Calculated properties

With DFT-PBEsol, we obtain for a neutral Sc-on-Y antisite defect in orthorhombic YSc2Cu [Cmcm, orthorhombic] (32-atom cell, from the pure elements) a defect formation energy of 0.2 eV.
Calculations on orthorhombic La2Fe2CoPtB4 [C222, orthorhombic] with DFT-r2SCAN (remark: doubtful: the average over energy may be far from the value at the Fermi level itself, and can even change the other way) yield a density of states within about 0.4 eV of the Fermi level of 0.432 states/eV per atom.
Calculations on Co substituting for Cu in 2H-YCuO2 [P63/mmc] (1 in 8) with DFT-PBEsol yield a substitution energy of 1.0 eV.
Calculations on rhombohedral Na9Li6Mg [R3m, rhombohedral] (middle pair) with DFT (LDA) yield a density of states within about 0.4 eV of the Fermi level of 0.472 states/eV per atom.
With DFT-PBEsol, we obtain for a neutral Br vacancy defect (6-fold site) in orthorhombic Rb2GeClBr3 [Immm, orthorhombic] (35-atom cell) a mean outward shift of the defect site's first shell of neighbours of -0.413 Å and a largest shift of a host atom of 0.413 Å.
With MACE-MPA-0 (machine-learned potential), we obtain for NbVAl2 [P4/mmm] (remark: doubtful: the cell is unstable against strain in DFT) an elastic constant C44 of 96.02 GPa and a Poisson's ratio (Hill average) of 0.359.
Calculations on the matlockite-type TbOCl(100) surface (5.8 Å film) with N12-SX (remark: doubtful) yield a theoretical band gap of 4.9 eV.
Calculations on trigonal SrMgZnF6 [P312, trigonal] with DFT-PBEsol yield a density of 3.871 g/cm³, a mean distance to the nearest neighbour of 2.043 Å, a lattice constant a of 5.278 Å, a lattice constant c of 5.180 Å, a mean distance from Zn to its 6 nearest neighbours of 2.037 Å and a mean distance from Mg to its 6 nearest neighbours of 1.988 Å.
Calculations on monoclinic Li2NiO3 [C2/m, monoclinic] with DFT-HSE06 yield a theoretical band gap of 2.9 eV.
Calculations on Pd8SbTe2 [C2/m] with DFT-r2SCAN yield a shortest distance between two atoms of 2.618 Å.
With optB88-vdW, we obtain for a N-for-C substitution in WC-type MoC (1 in 18) a density of states within about 0.4 eV of the Fermi level of 0.206 states/eV per atom.
Calculations on the (001) surface of NaCuF3 [Pnma] (10.7 Å film) with DFT-HSE06 yield a mean distance to the nearest neighbour of 1.974 Å, a distance between the film's outermost nuclei of 9.777 Å and a shortest distance between two atoms of 1.852 Å.